Calculated properties

Neutral interstitial Ba in Ta3BaK2O9 in P-3m1 (30-atom cell) was studied in r²SCAN, where its electronic DOS in a window of about ±0.4 eV centered on the Fermi energy equals 0.191 states/eV per atom.
Within MACE-MPA-0 (machine-learned potential), Sn2GaAu2(010) in Cmc21 (13.0 Å film) is found to have an E_surf of 0.41 J m⁻².
Cd substituting for Al in AuCu2AlS4 in I-42m (1 in 4) was studied in AM05 (remark: doubtful: it includes the strain energy of another functional's geometry), where its substitution energy E_sub equals 1.97 eV.
Cd8LuS9 in Cm (close pair) was studied in HSE06 (remark: doubtful: it includes the strain energy of another functional's geometry), where its energy of the pair relative to the two isolated defects equals 0.553 eV.
Rh2Ir7(11-20) in P-31m (7.0 Å film) was studied in r²SCAN+D3(BJ)+SOC, where its electron work function equals 5.21 eV.
Within LDA, ordered CdS0.5Se0.5(110) in I41/amd (5.9 Å film) is found to have an electron work function of 5.27 eV.
Within PBEsol, Y3AuAl3Si2 in P-62m is found to have a lowest zone-centre optic mode frequency (negative when imaginary) of 81.86 cm-1.
The (110) surface of Ca3LaGe2 in Pmc21 (4.2 Å film) was studied in r²SCAN, where its electron work function equals 2.66 eV.
A neutral Sb-on-Ni antisite defect (site 1 of 2) in InNi6Sb in P-6m2 (24-atom cell, from the pure elements) was studied in r²SCAN+rVV10, where its formation energy equals 1.77 eV.
CuBaGe3 in Fmm2 was studied in PBEsol, where its θ_D^el equals 305.2 K.
HgK4P2(11-20) in R-3m (5.6 Å film) was studied in WC, where its ionisation energy equals 1.51 eV.
The (100) surface of Cd2Zn3Se5 in I-4m2 (8.2 Å film) was studied in LDA, where its calculated electronic band gap equals 1.43 eV.
Zn4AgAu2 in R-3m was studied in r²SCAN, where its volume equals 16.6 Å3/atom.
Al3ZnNb2 in P63/mmc was studied in MS1 (remark: doubtful: it includes the strain energy of another functional's geometry), where its enthalpy of formation equals -0.35 eV/atom.
Sc4AsSe4 in I4/m was studied in PBEsol, where its electronic DOS in a window of about ±0.2 eV centered on the Fermi energy equals 0.282 states/eV per atom, its Hill shear modulus equals 45.97 GPa, its polycrystalline Young's modulus (Hill) equals 112.6 GPa, its elastic constant C11 equals 146.1 GPa, its elastic constant C12 equals 24.39 GPa and its elastic constant C13 equals 25.05 GPa.
A neutral vacant Zn site in ZnRh3La2Si4 in P-4m2 (40-atom cell, from the pure elements) was studied in PBEsol, where its formation energy equals 1.36 eV.